First-principles data

[r2SCAN] IrIn₃ [#136], Ge_{In} defect (8-fold site), 1 of 24 replaced: average DOS within approximately ±0.4 eV of the Fermi level = 0.315 states/eV per atom
[r2SCAN] HfRhAs [Pnma], neutral B interstitial, 24-atom cell, from the pure elements: formation energy = 2.8 eV